unpassivated clean InAs(110) surface, reaction H2O(g) → OH* + H* (dissociative adsorption; OH goes to the In atom and H to the As atom) at two bonded surface atoms (bare In and bare As), 1.57 nm² slab cell
functional: rev-vdW-DF2//r²SCAN+rVV10
remark: not checked against measurements
E<sub>ads</sub> of the unreacted molecule (negative = bound): -0.73 eV
overall reaction energy, from the separated reactants to the product: 0.30 eV

reaction Ti(N(CH3)2)2Cl2* → Ti(CH3NCH2)(N(CH3)2)Cl2* + H* on Si-terminated C54-TiSi2(111) precovered with 3.7 N(CH3)2 per nm², simulation cell of 1.36 nm² in the surface plane
functional: RPBE//rev-vdW-DF2
remark: the reactant is unbound in this method, so this means little
forward activation barrier from the adsorbed reactant: 1.87 eV

alpha-germanium, antimony-vacancy complex (Sb<sub>Ge</sub>–V<sub>Ge</sub>), at the measured lattice, charge -2, spin 1/2, about Cs symmetry, nucleus: Ge with 3 Ge at 2.48 to 2.53 Å, with the most spin, mean of 2 alike
functional: DD-PBE0 on HSE06 geometries
remark: probably depends on the cell's size; the isotropic part lacks core polarization
⁷³Ge Fermi contact hyperfine interaction: -119 MHz
⁷³Ge anisotropic hf coupling A<sub>aniso</sub> (A∥ = A<sub>iso</sub> + 2A_aniso): -5.05 MHz

shorted capacitor of tetragonal (P42/nmc) Hf0.5Zr0.5O2 (100) between RuAl(110) electrodes, 8 cation planes thick, ordered alloy, clamped to the polar phase's lattice, pseudocubic indices, fourfold axis in the plane along the polar phase's long axis, CsCl-type RuAl strained to fit the film, abrupt single-domain model
functional: PBEsol on r²SCAN+rVV10 geometries
remark: not checked against measurements
relative energy (same capacitor with a polar film = 0): 56 meV per formula unit
ΔE<sub>interfaces</sub>+field relative to the polar capacitor: -0.04 J/m²